## alpha-Al2O3 in R-3c, C on Al's site next to Ca on Al's site, charge +1, spin 1/2, about C1 symmetry, nucleus: O with 3 Al at 1.78 to 1.94 Å, 2.2 Å from the atom with the most spin
PBEsol on HSE06 geometries results
remark: a lower, rearranged state exists
isotropic hyperfine interaction with the oxygen-17 nucleus: -49.5 MHz
A_dip(¹⁷O) (A∥ = A_iso + 2A_dip): -42.2 MHz
¹⁷O quadrupole coupling constant: 5.63 MHz
atomic spin population (Voronoi partitioning): 0.263 electrons

## α-quartz GeO2, nearest-neighbor N_O–N_O pair, charge -1, spin 1/2, about C1 symmetry, nucleus: O with 2 Ge at 1.73 to 1.77 Å, 2.91 Å from the atom with the most spin
PBEsol on HSE06 geometries results
remark: this charge is never the stable one
isotropic hyperfine interaction with the oxygen-17 nucleus: -4.23 MHz
A_dip(¹⁷O) (A∥ = A_iso + 2A_dip): -3.40 MHz
¹⁷O quadrupole coupling constant: -7.50 MHz
atomic spin population (Voronoi partitioning): 0.020 electrons

## baddeleyite (ZrO2), nearest-neighbor Ge_Zr–Al_Zr pair, charge 0, spin 1/2, about C1 symmetry, nucleus: O with 1 Al at 1.96 Å and 2 Zr at 2.02 to 2.04 Å, 2.5 Å from the atom with the most spin
HSE06 hybrid DFT results
remark: a lower, rearranged state exists
isotropic hyperfine interaction with the oxygen-17 nucleus: -8.68 MHz
A_dip(¹⁷O) (A∥ = A_iso + 2A_dip): -7.75 MHz
¹⁷O quadrupole coupling constant: -0.73 MHz
electric field gradient asymmetry parameter: 0.42
atomic spin population (Voronoi partitioning): 0.042 electrons
Ns↑ − Ns↓ in the atom's PAW sphere: 0.001 electrons

## rutile SnO2 in P42/mnm, Au on Sn's site, charge 0, spin 1/2, about C2h symmetry, nucleus: O with 1 Au at 2.03 Å and 2 Sn at 2.07 to 2.10 Å, 2.03 Å from the atom with the most spin, mean of 2 alike
HSE06 hybrid DFT results
isotropic hyperfine interaction with the oxygen-17 nucleus: -16.4 MHz
A_dip(¹⁷O) (A∥ = A_iso + 2A_dip): -5.58 MHz
¹⁷O quadrupole coupling constant: 9.31 MHz
electric field gradient asymmetry parameter: 0.72
atomic spin population (Voronoi partitioning): 0.030 electrons
Ns↑ − Ns↓ in the atom's PAW sphere: 0.002 electrons

## rutile TiO2 in P42/mnm, #136, nearest-neighbor F_O–F_O pair, charge 0, spin 1, about C2 symmetry, nucleus: O with 3 Ti at 1.86 to 2.03 Å, 2.03 Å from the atom with the most spin, mean of 2 alike
r2SCAN on HSE06 geometries results
remark: in a test radical the isotropic part was over 25% off the all-electron value
isotropic hyperfine interaction with the oxygen-17 nucleus: 1.67 MHz
A_dip(¹⁷O) (A∥ = A_iso + 2A_dip): -0.90 MHz

## monoclinic HfO2, Ag_i, charge 0, spin 1/2, about C1 symmetry, nucleus: O with 3 Hf at 2.03 to 2.15 Å, 2.56 Å from the atom with the most spin
HSE06 hybrid DFT results
remark: this charge is never the stable one
isotropic hyperfine interaction with the oxygen-17 nucleus: -11.9 MHz
A_dip(¹⁷O) (A∥ = A_iso + 2A_dip): -7.48 MHz
atomic spin population (Voronoi partitioning): 0.057 electrons
Ns↑ − Ns↓ in the atom's PAW sphere: 0.001 electrons
p-orbital spin population in the atom's PAW sphere: 0.032 electrons

## B1 MgO, nearest-neighbor V_O–Ti_Mg pair, charge +1, spin 1/2, about C2v symmetry, nucleus: O with 6 Mg at 2.09 to 2.11 Å, 4.67 Å from the atom with the most spin, mean of 2 alike
HSE06 hybrid DFT results
isotropic hyperfine interaction with the oxygen-17 nucleus: 2.37 MHz
A_dip(¹⁷O) (A∥ = A_iso + 2A_dip): 0.20 MHz
¹⁷O quadrupole coupling constant: -0.28 MHz
electric field gradient asymmetry parameter: 0.42
atomic spin population (Voronoi partitioning): -0.002 electrons
p-orbital spin population in the atom's PAW sphere: -0.001 electrons

## B4 ZnO, nearest-neighbor Si_Zn–Ag_Zn pair, charge +2, spin 1/2, about C1 symmetry, nucleus: O with 3 Zn at 1.95 to 2.00 Å and 1 Ag at 2.13 Å, 2.13 Å from the atom with the most spin
r2SCAN on HSE06 geometries results
remark: in a test radical the isotropic part was over 25% off the all-electron value
isotropic hyperfine interaction with the oxygen-17 nucleus: -53.0 MHz
A_dip(¹⁷O) (A∥ = A_iso + 2A_dip): -35.5 MHz

## monoclinic Ga2O3, K_Ga, charge +2, spin 2, on the Ga site with 4 O at a mean 1.84 Å, about C1 symmetry, nucleus: O with 2 Ga at 1.85 to 1.87 Å and 1 K at 2.29 Å, 3.77 Å from the atom with the most spin
PBEsol on HSE06 geometries results
remark: a lower, rearranged state exists; the ground state is unsure
isotropic hyperfine interaction with the oxygen-17 nucleus: -11.0 MHz
A_dip(¹⁷O) (A∥ = A_iso + 2A_dip): -19.9 MHz
atomic spin population (Voronoi partitioning): 0.594 electrons

## hafnon (HfSiO4), nearest-neighbor Ti_Hf–P_Si pair, charge -1, spin 1, about Cs symmetry, nucleus: O with 1 Si at 1.61 Å, 1 Hf at 2.13 Å and 1 Ti at 2.22 Å, 2.22 Å from the atom with the most spin
PBEsol on HSE06 geometries results
isotropic hyperfine interaction with the oxygen-17 nucleus: 4.61 MHz
A_dip(¹⁷O) (A∥ = A_iso + 2A_dip): 0.10 MHz
¹⁷O quadrupole coupling constant: -2.65 MHz
atomic spin population (Voronoi partitioning): 0.033 electrons

## alpha-quartz SiO2 in P3221, P on Si's site next to Sn on Si's site, charge 0, spin 1/2, about C1 symmetry, nucleus: O with 2 Si at 1.61 to 1.62 Å, 3.33 Å from the atom with the most spin
r2SCAN on HSE06 geometries results
remark: in a test radical the isotropic part was over 25% off the all-electron value
isotropic hyperfine interaction with the oxygen-17 nucleus: -21.0 MHz
A_dip(¹⁷O) (A∥ = A_iso + 2A_dip): -2.27 MHz

## A-type La2O3, nearest-neighbor O_i–Hf_La pair, charge +2, spin 1/2, about C1 symmetry, nucleus: O with 1 O at 1.44 Å, 1 Hf at 2.27 Å and 3 La at 2.46 to 3.14 Å, part of the defect, 4.08 Å from the atom with the most spin
HSE06 hybrid DFT results
isotropic hyperfine interaction with the oxygen-17 nucleus: -0.19 MHz
A_dip(¹⁷O) (A∥ = A_iso + 2A_dip): -0.64 MHz
¹⁷O quadrupole coupling constant: -17.7 MHz
electric field gradient asymmetry parameter: 0.03
atomic spin population (Voronoi partitioning): 0.002 electrons
p-orbital spin population in the atom's PAW sphere: 0.003 electrons

## ZrHfO4 in Pc, #7, nearest-neighbor Si_Hf–La_Zr pair, polar orthorhombic phase, Hf and Zr in alternate (001) planes, charge 0, spin 1/2, about C1 symmetry, nucleus: O with 1 Si at 1.70 Å, 2 Zr at 2.27 to 2.41 Å and 1 Hf at 2.71 Å, 2.59 Å from the atom with the most spin
HSE06 hybrid DFT results
remark: a lower, rearranged state exists
isotropic hyperfine interaction with the oxygen-17 nucleus: -3.98 MHz
A_dip(¹⁷O) (A∥ = A_iso + 2A_dip): -3.61 MHz
¹⁷O quadrupole coupling constant: -4.09 MHz
electric field gradient asymmetry parameter: 0.20
atomic spin population (Voronoi partitioning): 0.018 electrons
Ns↑ − Ns↓ in the atom's PAW sphere: 0.001 electrons

## tetragonal TiSrO3, Cd_Ti, charge -1, spin 1/2, about C1 symmetry, nucleus: O with 1 Ti at 1.91 Å, 1 Cd at 2.22 Å and 2 Sr at 2.45 to 2.51 Å, 2.24 Å from the atom with the most spin
HSE06 hybrid DFT results
remark: this charge is never the stable one; some of the distortion may be the host's own
isotropic hyperfine interaction with the oxygen-17 nucleus: -43.9 MHz
A_dip(¹⁷O) (A∥ = A_iso + 2A_dip): -68.4 MHz
¹⁷O quadrupole coupling constant: -8.58 MHz
electric field gradient asymmetry parameter: 0.19
atomic spin population (Voronoi partitioning): 0.423 electrons
Ns↑ − Ns↓ in the atom's PAW sphere: 0.008 electrons

## cubic Y2O3 in Ia-3, #206, nearest-neighbor H_i–F_O pair, charge -1, spin 1/2, about C1 symmetry, nucleus: O with 4 Y at 2.22 to 2.28 Å, 4.02 Å from the atom with the most spin
r2SCAN on HSE06 geometries results
remark: in a test radical the isotropic part was over 25% off the all-electron value
isotropic hyperfine interaction with the oxygen-17 nucleus: -17.4 MHz
A_dip(¹⁷O) (A∥ = A_iso + 2A_dip): -3.87 MHz